{"compound": "trigonal Ga₂AlN₃", "space_group": "P3m1", "system": "under uniaxial strain of +3% in the [0001] direction", "method": "PBEsol on HSE06 bands + spin-orbit coupling", "electron mobility at 300 K (mean over directions) [cm²/(V s)]": 1428, "electron mobility at 300 K (along the stress) [cm²/(V s)]": 1536, "electron mobility at 300 K (across the stress, on average) [cm²/(V s)]": 1373, "hole mobility at 300 K (mean over directions) [cm²/(V s)]": 60.39, "hole mobility at 300 K (along the stress) [cm²/(V s)]": 12.09, "hole mobility at 300 K (across the stress, on average) [cm²/(V s)]": 84.54}